Pt5Pb (space group Cmmm) by r2SCAN => heat of formation 0.0 eV atom⁻¹
Cs2Cd2PBi (space group P4mm) by PBEsol => volume per atom 33 Å3/atom
TiRh4Cd2Al (space group P4/mmm) by PBEsol => volume per atom 15 Å3/atom
Rb2K2ZnCdPbSn (space group Cm), 2 + 2 superlattice by HSE06 => theoretical bandgap energy 0.5 eV
chalcopyrite copper gallium ditelluride by r2SCAN => electron band mass 0.07 m₀
Co3Pt (space group Pmmn) by EAM (force field) => bulk modulus B0 216 GPa
ZnSiAsP (space group P-4), 2/2 SL by PET-OMAD-S+D3(BJ) (machine-learned potential) => bulk modulus B0 86 GPa
AlGaSnBi2 (space group P4/mmm), 2 + 2 superlattice by PBEsol => ρ_calc 8.206 g cm⁻³, ⟨dNN⟩ 2.996 Å, cell parameter a 3.885 Å, c-axis lattice parameter 33.98 Å, mean Ga–neighbor distance (4 nearest neighbors) 2.747 Å, mean Al–neighbor distance (4 nearest neighbors) 2.747 Å